Simulation summary

| Compound | Space group | Functional | Result |
|---|---|---|---|
| tetragonal TiLi2K4Ge4O13 | P4nc, tetragonal | r2SCAN | quadrupole coupling size (Li) 0.074 MHz; highest NQR line (Li) 0.042 MHz; field gradient Vzz (Ti) 0.93 ×10²¹ V/m²; field gradient's asymmetry (Ti) 0.00; quadrupole coupling size (Ti) 5.57 MHz; highest NQR line (Ti) 1.19 MHz |
| CaCoRuSi2 | I-4m2 | r2SCAN | quadrupole coupling size (Co) 3.13 MHz; highest NQR line (Co) 0.670 MHz; field gradient Vzz (Ru) 3.90 ×10²¹ V/m²; field gradient's asymmetry (Ru) 0.00; quadrupole coupling size (Ru) 43.3 MHz; highest NQR line (Ru) 13.0 MHz |
| BaGa2B2O7 | Cmcm | r2SCAN | quadrupole coupling size (Ga) 9.48 MHz; highest NQR line (Ga) 4.86 MHz; field gradient Vzz (B) 2.50 ×10²¹ V/m²; field gradient's asymmetry (B) 0.37; quadrupole coupling size (B) 2.46 MHz; highest NQR line (B) 1.26 MHz |
| La2Pt9Al | Cmmm | r2SCAN | quadrupole coupling size (Al) 12.2 MHz; highest NQR line (Al) 3.56 MHz |
| Y8MnIn3 | P63mc | r2SCAN | quadrupole coupling size (In) 73.6 MHz; highest NQR line (In) 12.2 MHz |
| hexagonal La2RbC6O6N6Cl | P6_3/m, hexagonal | r2SCAN | quadrupole coupling size (La) 17.5 MHz; highest NQR line (La) 3.75 MHz; field gradient Vzz (C) 2.97 ×10²¹ V/m²; field gradient's asymmetry (C) 0.15; field gradient Vzz (O) 11.7 ×10²¹ V/m²; field gradient's asymmetry (O) 0.84 |
| trigonal AlIn2Pd2 | P-3m1, trigonal | r2SCAN | quadrupole coupling size (Al) 15.2 MHz; highest NQR line (Al) 4.56 MHz |
| hexagonal Ag3Pd2Mg3 | P-62m, hexagonal | r2SCAN | quadrupole coupling size (Pd) 25.0 MHz; highest NQR line (Pd) 7.50 MHz; field gradient Vzz (Ag) 4.75 ×10²¹ V/m²; field gradient's asymmetry (Ag) 0.24 |
| tetragonal RuNi2V | P4/mmm, tetragonal | r2SCAN | quadrupole coupling size (Ni) 11.0 MHz; highest NQR line (Ni) 5.81 MHz; field gradient Vzz (Ru) -7.12 ×10²¹ V/m²; field gradient's asymmetry (Ru) 0.00; quadrupole coupling size (Ru) 79.2 MHz; highest NQR line (Ru) 23.8 MHz |
| monoclinic Sr2OBrCl | C2/m, monoclinic | r2SCAN+rVV10 | quadrupole coupling size (Br) 35.7 MHz; highest NQR line (Br) 20.2 MHz; field gradient Vzz (Cl) 2.42 ×10²¹ V/m²; field gradient's asymmetry (Cl) 0.41; quadrupole coupling size (Cl) 4.78 MHz; highest NQR line (Cl) 2.46 MHz |
| SrNi4Zn8 | I4/mmm | r2SCAN | quadrupole coupling size (Ni) 13.9 MHz; highest NQR line (Ni) 6.95 MHz |
| Ca3Ni4Ga4 | I-43m | r2SCAN | quadrupole coupling size (Ni) 2.47 MHz; highest NQR line (Ni) 1.24 MHz; field gradient Vzz (Ga) -9.70 ×10²¹ V/m²; field gradient's asymmetry (Ga) 0.00; quadrupole coupling size (Ga) 40.1 MHz; highest NQR line (Ga) 20.0 MHz |